With r2SCAN, we obtain for a N_i-N_C pair in 4H-SiC (4H polytype, charge 0, Cs symmetry, local vibrational mode: the 5th highest of 5, mostly of atoms other than the defect's N and N, in a phonon gap) a fraction of the mode's kinetic energy on a Si atom 1.71 Å from the defect's N atom (largest fraction among 3 such atoms) of 0.09, a fraction of the mode's kinetic energy on a Si atom 1.71 Å from the defect's N atom (2nd largest fraction among 3 such atoms) of 0.09, a mode KE fraction on one Si at 1.71 Å from defect N (3rd highest of 3 values) of 0.07 and a fractional contribution to the mode kinetic energy from a Si neighbour 1.69 Å away from the N of the defect of 0.04.
Calculations on a H_i-H_i pair in monoclinic ZrO2 (charge 0, C1 symmetry, local vibrational mode: the highest of 4, mainly a stretch of H-H) with r2SCAN yield a mode kinetic energy fraction on one of the two defect H atoms of 0.51 and a proportion of the vibrational mode's kinetic energy carried by the other atom of the defect's H pair of 0.49.
With r2SCAN, we obtain for a Sn_Si-C_Si pair in α-quartz SiO2 (charge 0, C1 symmetry, local vibrational mode: the 2nd highest of 5, in a phonon gap) (remark: the structure may be metastable in r2SCAN) a fractional contribution of the defect's carbon atom to the kinetic energy of the mode of 0.36, a mode kinetic energy fraction on the larger contributor of 2 nearby O atoms of 0.16, a mode kinetic energy fraction on O at 1.39 Å from the defect C atom (higher value of 2 such neighbors) of 0.07, a fraction of the mode's kinetic energy on a nearby Si atom of 0.06, a fraction of the mode's kinetic energy on an O atom 1.39 Å from the defect's C (smaller fraction of 2 such atoms) of 0.04 and a mode kinetic energy fraction on the smaller contributor of 2 nearby O atoms of 0.03.
With r2SCAN, we obtain for B on Si's site next to Ti on Si's site in β-Si3N4 [P63/m] (charge -1, Cs symmetry, local vibrational mode: the 3rd highest of 3, mostly of atoms other than the defect's B, in a phonon gap) (remark: may lie within the host's longitudinal optical band) a mode kinetic energy fraction on N at 1.56 Å from the defect's B of 0.21, a mode kinetic energy fraction on N at 1.61 Å from the defect's B of 0.12, a mode kinetic energy fraction on N at 1.60 Å from the defect's B of 0.12, a mode kinetic energy fraction on N at 1.67 Å from the defect's B of 0.11, a fraction of the mode's kinetic energy on a nearby Ti atom of 0.04 and a mode kinetic energy fraction on the larger contributor of 2 nearby Si atoms of 0.04.
With r2SCAN, we obtain for a H_i-La_Hf pair in ordered Hf0.5Zr0.5O2 [Pc, No. 7] (polar orthorhombic phase, Hf and Zr in alternate (001) planes, charge 0, C1 symmetry, local vibrational mode: the 2nd highest of 2, a bend or wag of H across its bond to O) a fractional contribution of the defect's hydrogen atom to the kinetic energy of the mode of 0.91 and a mode kinetic energy fraction on O at 0.97 Å from the defect's H of 0.04.
Calculations on In on Si's site next to interstitial O in diamond cubic Si [Fd-3m] (charge +1, Cs symmetry, local vibrational mode: the highest of 2, an asymmetric Si-O-Si stretch) with r2SCAN (remark: the structure may be metastable in r2SCAN) yield a fractional contribution of the defect's oxygen atom to the kinetic energy of the mode of 0.76, a fractional contribution to the mode kinetic energy from a Si neighbour 1.63 Å away from the O of the defect of 0.18, a fractional contribution to the mode kinetic energy from a Si neighbour 1.67 Å away from the O of the defect of 0.06 and an angle between ⟨111⟩ and the displacement of the defect O atom of 13 degrees.
With r2SCAN, we obtain for P_Zn in wurtzite ZnO (charge +3, C3v symmetry, local vibrational mode: the 3rd highest of 3 found about its light atoms, mostly of atoms other than the defect's P) (remark: further local modes may be missing) a kinetic energy distribution (KED) fraction for the most strongly contributing of 4 O atoms located 1.57 Å from the defect P of 0.27, a proportion of the vibrational mode's kinetic energy carried by an O neighbour 1.57 Å away from the P of the defect (2nd greatest share of 4 such neighbours) of 0.25, a KE(O)/KE(mode) for O at 1.57 Å from defect P (3rd highest ratio of 4 such atoms) of 0.24 and a proportion of the mode's vibrational kinetic energy localized on one O neighbor 1.57 Å from the P of the defect (4th highest of 4 such neighbors) of 0.23.
With r2SCAN, we obtain for a H_i-Nb_Hf pair in m-HfO2 (charge +1, C1 symmetry, local vibrational mode: the 2nd highest of 2, a bend or wag of H across its bond to O) a fractional contribution of the defect's hydrogen atom to the kinetic energy of the mode of 0.91 and a mode kinetic energy fraction on O at 0.98 Å from the defect's H of 0.05.
Calculations on a H_i-Si_As pair in cubic GaAs (charge 0, nearly C3v symmetry, local vibrational mode: the 4th highest of 6) with r2SCAN yield a fractional contribution of the defect's silicon atom to the kinetic energy of the mode of 0.62, a fractional contribution of the defect's hydrogen atom to the kinetic energy of the mode of 0.16, a fractional contribution to the mode kinetic energy from a Ga neighbour 1.70 Å away from the H of the defect of 0.09, a fractional contribution to the mode kinetic energy from a Ga neighbour 2.37 Å away from the Si of the defect of 0.05 and an angle between ⟨111⟩ and the displacement of the defect Si atom of 6 degrees.
Calculations on B_i in zinc-blende Si0.5Ge0.5 (an ordered alloy, charge -1, Cs symmetry, local vibrational mode: the 5th highest of 5 found about its light atoms, in a phonon gap) with r2SCAN (remark: the defect has a further local mode, which wasn't calculated; may depend on the cell's size and k-points) yield a fractional contribution to the mode kinetic energy from a Si neighbour 2.06 Å away from the B of the defect of 0.35, a fractional contribution of the defect's boron atom to the kinetic energy of the mode of 0.12, a mode kinetic energy fraction on the larger contributor of 2 nearby Ge atoms of 0.07, a mode kinetic energy fraction on the smaller contributor of 2 nearby Ge atoms of 0.07, a squared amplitude of the normalised mass-weighted eigenvector on a Si atom 2.03 Å from the defect B, larger of 2 such values of 0.06 and a squared amplitude of the normalised mass-weighted eigenvector on a Si atom 2.03 Å from the defect B, smaller of 2 such values of 0.05.
With r2SCAN, we obtain for a Li_Ga-Ge_Ga pair in wurtzite GaN [P63mc, No. 186] (charge -1, Cs symmetry, local vibrational mode: the 6th highest of 8, in a phonon gap) a fractional contribution of the defect's lithium atom to the kinetic energy of the mode of 0.31, a mode kinetic energy fraction on N at 2.01 Å from the defect Li atom (higher value of 2 such neighbors) of 0.19, a fraction of the mode's kinetic energy on an N atom 2.01 Å from the defect's Li (smaller fraction of 2 such atoms) of 0.17, a fraction of the mode's kinetic energy on a nearby Ga atom of 0.06 and an angle between the c axis and the displacement of the defect Li atom of 85 degrees.
With r2SCAN, we obtain for a H_i-V_O pair in α-Al2O3 [R-3c, No. 167] (charge -3, C1 symmetry, local vibrational mode: the 2nd highest of 3) a fractional contribution of the defect's hydrogen atom to the kinetic energy of the mode of 0.96 and an angle between the c axis and the displacement of the defect H atom of 34 degrees.
With r2SCAN, we obtain for P_i in zinc-blende GaP (charge +1, Cs symmetry, local vibrational mode: the 3rd highest of 6 found about its light atoms) (remark: further local modes may be missing) a proportion of the vibrational mode's kinetic energy localised on the phosphorus neighbour with the greater share among the 2 at 2.19 Å from the defect's phosphorus of 0.30, a fraction of the mode's kinetic energy on a P atom 2.19 Å from the defect P (smaller fraction of 2 such atoms) of 0.29, a fractional contribution of the defect's phosphorus atom to the kinetic energy of the mode of 0.14, a mode kinetic energy fraction on the larger contributor of 2 nearby P atoms of 0.09, a fractional contribution to the mode kinetic energy from a Ga neighbour 2.21 Å away from the P of the defect of 0.04 and a mode kinetic energy fraction on the smaller contributor of 2 nearby P atoms of 0.02.
Calculations on Si_Ga in indium gallium zinc oxide InGaZnO4 [P2/m, No. 10] (Ga and Zn ordered in rows, charge +1, Cs symmetry, local vibrational mode: the highest of 4, mainly a stretch of O-Si) with r2SCAN yield a mode kinetic energy fraction on O at 1.64 Å from the defect's Si of 0.51, a fractional contribution of the defect's silicon atom to the kinetic energy of the mode of 0.42 and a mode kinetic energy fraction on O at 1.66 Å from the defect's Si of 0.02.
Calculations on a Ta_W-N_Se pair in 2H-WSe2 [P63/mmc, No. 194] (2H polytype, at the measured lattice, charge -1, Cs symmetry, local vibrational mode: the highest of 4) with r2SCAN yield a fractional contribution of the defect's nitrogen atom to the kinetic energy of the mode of 0.97 and an angle between the c axis and the displacement of the defect N atom of 81 degrees.
Calculations on B on Al's site next to interstitial H in wurtzite AlN [P63mc] (charge +1, Cs symmetry, local vibrational mode: the 2nd highest of 3) with r2SCAN yield a fractional contribution of the defect's boron atom to the kinetic energy of the mode of 0.54, a kinetic energy distribution (KED) fraction for the most strongly contributing of 3 N atoms located 1.53 Å from the defect B of 0.11, a proportion of the vibrational mode's kinetic energy carried by an N neighbour 1.53 Å away from the B of the defect (2nd greatest share of 3 such neighbours) of 0.08, a fractional contribution of the defect's hydrogen atom to the kinetic energy of the mode of 0.05, a KE(N)/KE(mode) for N at 1.53 Å from defect B (3rd highest ratio of 3 such atoms) of 0.03 and an angle between the c axis and the displacement of the defect B atom of 45 degrees.
With r2SCAN, we obtain for a H_i-Al_Si pair in HfSiO4 [I41/amd, No. 141] (charge 0, C1 symmetry, local vibrational mode: the 2nd highest of 4, a bend or wag of H across its bond to O) (remark: may lie within the host's longitudinal optical band) a fractional contribution of the defect's hydrogen atom to the kinetic energy of the mode of 0.89, a mode kinetic energy fraction on O at 0.98 Å from the defect's H of 0.04 and an angle between the c axis and the displacement of the defect H atom of 75 degrees.
Calculations on N on Se's site next to interstitial H in zinc-blende ZnSe [F-43m] (charge 0, C3v symmetry, local vibrational mode: the 4th highest of 4) with r2SCAN yield a fractional contribution of the defect's nitrogen atom to the kinetic energy of the mode of 0.78, a fractional contribution of the defect's hydrogen atom to the kinetic energy of the mode of 0.05, a fraction of the mode's kinetic energy on a Zn atom 1.99 Å from the defect's N atom (largest fraction among 3 such atoms) of 0.05, a fraction of the mode's kinetic energy on a Zn atom 1.99 Å from the defect's N atom (2nd largest fraction among 3 such atoms) of 0.05, a mode KE fraction on one Zn at 1.99 Å from defect N (3rd highest of 3 values) of 0.05 and an angle between ⟨111⟩ and the displacement of the defect N atom of 0 degrees.
Calculations on a H_i-Na_Zn pair in sphalerite (ZnS) (charge 0, C3v symmetry, local vibrational mode: the 2nd highest of 8, a bend or wag of H across its bond to S, 2-fold degenerate) with r2SCAN yield a fractional contribution of the defect's hydrogen atom to the kinetic energy of the mode of 0.90 and a mode kinetic energy fraction on S at 1.35 Å from the defect's H of 0.07.
With r2SCAN, we obtain for N_i in diamond (C) (charge +1, C2 but nearly C2v symmetry, local vibrational mode: the 3rd highest of 3) a fractional contribution of the defect's nitrogen atom to the kinetic energy of the mode of 0.43, a fractional contribution to the mode kinetic energy from a C neighbour 1.39 Å away from the N of the defect of 0.29, a fractional contribution to the mode kinetic energy from a C neighbour 1.40 Å away from the N of the defect of 0.15 and an angle between ⟨110⟩ and the displacement of the defect N atom of 4 degrees.